r2SCAN meta-GGA gives gallium on the cobalt site in Fe$_{7}$Co (Pmmm) (substituted fraction x = 1/4) a N(E) within ~0.4 eV of E$_{F}$ of 0.577 states/eV per atom, a spin polarisation near the Fermi level of -36.63 %, a total spin moment m$_{s}$ of the cell of 76.6 μ_B and a maximum local spin moment of 2.676 μ_B.
r2SCAN meta-GGA gives Mn$_{4}$Pd$_{8}$MgInBi$_{2}$ (C2/m) a N(E) within ~0.4 eV of E$_{F}$ of 0.364 states/eV per atom, a spin polarisation near the Fermi level of -10.48 %, a maximum local spin moment of 4.343 μ_B and an energy of mixing ΔE$_{mix}$ (reference states: Mn$_{2}$Pd$_{4}$InBi and Mn$_{2}$Pd$_{4}$MgBi, both in space group R$\bar{3}$m) of -1.041 meV per atom.
DFT-LDA gives Ge substituting for Sn in Ti3Sn (Pm-3m) (1 in 8) a N(E) within ~0.4 eV of E$_{F}$ of 1.487 states/eV per atom.
HSE12s predicts that lutetium on the scandium site in Sc$_{2}$PdAu (P4/mmm) (substituted fraction x = 1/16) has a N(E) within ~0.4 eV of E$_{F}$ of 0.529 states/eV per atom.
r2SCAN meta-GGA gives NaCl-type plutonium phosphide a N(E) within ~0.4 eV of E$_{F}$ of 1.576 states/eV per atom, a spin polarisation near the Fermi level of 96.06 % and a maximum local spin moment of 4.960 μ_B. As measured, it has an ordered moment of 0.77 μB (NaCl type, for Pu, neutron diffraction).
HSE06 hybrid DFT gives strontium on the barium site in Ba$_{2}$IrGaN (P4/mmm) (substituted fraction x = 1/12) a N(E) within ~0.4 eV of E$_{F}$ of 0.507 states/eV per atom.
DFT (PBEsol) predicts that manganese on the copper site (site 1 of 2) in luzonite Cu$_{3}$AsS$_{4}$ (substituted fraction x = 1/12) has a N(E) within ~0.4 eV of E$_{F}$ of 0.337 states/eV per atom, a spin polarisation near the Fermi level of 10.74 %, a total spin moment m$_{s}$ of the cell of 2.174 μ_B and a maximum local spin moment of 2.170 μ_B.
AM05 predicts that a neutral vacancy on the zinc sublattice (site 2 of 3) in Au$_{4}$Zn$_{3}$In (P4/mmm) (calculated in a cell of 32 atoms) has a N(E) within ~0.4 eV of E$_{F}$ of 0.281 states/eV per atom.
r2SCAN meta-GGA gives tellurium on the iridium site in iridium(IV) oxide (IrO$_{2}$) (P4$_{2}$/mnm) (substituted fraction x = 1/16) a N(E) within ~0.4 eV of E$_{F}$ of 0.439 states/eV per atom.
optPBE-vdW gives a neutral niobium antisite on the molybdenum site (next to 3 C and 3 N) in NbMo$_{3}$C$_{2}$N$_{2}$ (P$\bar{6}$m2) (calculated in a cell of 32 atoms) a N(E) within ~0.4 eV of E$_{F}$ of 0.279 states/eV per atom.
rev-vdW-DF2 gives a neutral gallium antisite on the platinum site (next to 4 Hf and 8 Pt) in HfPt$_{6}$Ga (P4/mmm) (calculated in a cell of 32 atoms) a N(E) within ~0.4 eV of E$_{F}$ of 0.316 states/eV per atom.
DFT (PBEsol) gives Ta substituting for Hf in C15 HfFe2 (Fd-3m) (12.5% Ta) a N(E) within ~0.4 eV of E$_{F}$ of 0.931 states/eV per atom, a spin polarisation near the Fermi level of -13.97 %, a total spin moment m$_{s}$ of the cell of 24.52 μ_B and a maximum local spin moment of 1.755 μ_B.
r2SCAN meta-GGA predicts that AuCr4GaS8 (F-43m) (remark: not the ground state) has a N(E) within ~0.4 eV of E$_{F}$ of 0.188 states/eV per atom, a spin polarisation near the Fermi level of 59.76 % and a maximum local spin moment of 2.892 μ_B.
r²SCAN+SOC gives a neutral scandium antisite on the rhodium site in Sc$_{5}$Rh$_{2}$Au (Fmmm) (calculated in a cell of 32 atoms) a N(E) within ~0.4 eV of E$_{F}$ of 0.972 states/eV per atom.
DFT-LDA predicts that a neutral vacancy on the selenium sublattice (next to 3 In and 1 Mg) in MgIn$_{5}$Se$_{8}$ (I$\bar{4}$m2) (calculated in a cell of 28 atoms) has a N(E) within ~0.4 eV of E$_{F}$ of 0.202 states/eV per atom.
r²SCAN+rVV10 predicts that niobium on the titanium site (site 2 of 2) in Ti$_{4}$SnPN$_{2}$ (P$\bar{6}$m2) (substituted fraction x = 1/16) has a N(E) within ~0.4 eV of E$_{F}$ of 0.514 states/eV per atom.